Calculated properties

Cu4AgSn (space group F-43m) was studied in r2SCAN, where its mean linear thermal expansion at 300 K in the full quasi-harmonic approximation by r2SCAN equals 23.0 10⁻⁶/K and its share of the positive part of the expansion at 300 K that modes with a negative Grüneisen parameter cancel, by r2SCAN equals 0.00 %. Within r2SCAN, RuPdAs6 (space group Pn-3) is found to have a mean linear thermal expansion at 300 K in the full quasi-harmonic approximation by r2SCAN of 7.7 10⁻⁶/K and a share of the positive part of the expansion at 300 K that modes with a negative Grüneisen parameter cancel, by r2SCAN of 0.00 %.